Calculated properties

* Ca₃Au₄Sn (R3̄m, No. 166): r²SCAN lattice parameter a 5.027 Å, unit-cell parameter c 24.77 Å
* ordered ZnW₀.₅Mo₀.₅N₂ (P6̄m2, No. 187): r²SCAN lattice parameter a 2.904 Å, unit-cell parameter c 10.73 Å, density ρ 9.884 g cm⁻³, mean nearest-neighbor separation 2.132 Å, min. internuclear distance 2.116 Å